## monoclinic Cu$_{3}$Ni$_{2}$Zn$_{4}$ (C2/m)
r²SCAN results
plasma frequency: 6.63 eV
rms Fermi velocity: 8.31 ×10⁵ m/s
resistivity times mean free path: 9.76 ×10⁻¹⁶ Ω m²
lowest plasma frequency: 5.60 eV
highest plasma frequency: 7.53 eV
resistivity times mean free path along best axis: 7.89 ×10⁻¹⁶ Ω m²

## trigonal Ca$_{3}$Cu$_{2}$Ni$_{2}$P$_{4}$ (P-3m1)
r²SCAN results
plasma frequency: 3.44 eV
rms Fermi velocity: 4.97 ×10⁵ m/s
resistivity times mean free path: 22.5 ×10⁻¹⁶ Ω m²
lowest plasma frequency: 0.37 eV
highest plasma frequency: 4.21 eV
resistivity times mean free path along best axis: 15.1 ×10⁻¹⁶ Ω m²